[r²SCAN] Ce:Hf₀.₅Zr₀.₅O₂ in the non-polar Pbcn phase, 6.25% Ce on cation sites, on a (001) polar-phase template at -1% epitaxial strain, in its own energetically favored orientation, one Hf₁₅Zr₁₅Ce₂O₆₄ quasirandom configuration (remark: not checked against measurements): energy above the polar Pca2_1 film = 39.6 meV per formula unit